First-principles data

HgAuCsSe2 (Cmme) (in the unit cell of CsAuHgS2) was studied in r2SCAN, where its shear modulus (VRH average) equals 9.14 GPa, its Hill Young's modulus E_H equals 24.92 GPa, its Poisson's ratio (Voigt–Reuss–Hill average) equals 0.363, its v_L (polycrystal) equals 2.344 km/s and its aggregate shear-wave velocity V_S equals 1.087 km/s.
Within PET-OMat-S (machine-learned potential), Ru2Zr3Si4 (C2/m) is found to have a shear modulus (VRH average) of 73.37 GPa, a Hill Young's modulus E_H of 190.2 GPa, a Poisson's ratio (Voigt–Reuss–Hill average) of 0.296, a v_L (polycrystal) of 6.214 km/s, an aggregate shear-wave velocity V_S of 3.345 km/s and a Debye temperature (elastic) of 436.3 K.
Cu5Au2Ni (Pmmm) was studied in PET-OMat-S (machine-learned potential), where its shear modulus (VRH average) equals 42.92 GPa, its Hill Young's modulus E_H equals 117.3 GPa, its Poisson's ratio (Voigt–Reuss–Hill average) equals 0.366, its v_L (polycrystal) equals 4.122 km/s, its aggregate shear-wave velocity V_S equals 1.893 km/s and its Debye temperature (elastic) equals 267.7 K.
Within SG4, PtCa8 (Fm-3m) is found to have a shear modulus (VRH average) of 10.51 GPa, a Hill Young's modulus E_H of 26.88 GPa, a c11 of 29.66 GPa, a c12 of 15.56 GPa, a c44 of 13.73 GPa and a Poisson's ratio (Voigt–Reuss–Hill average) of 0.279.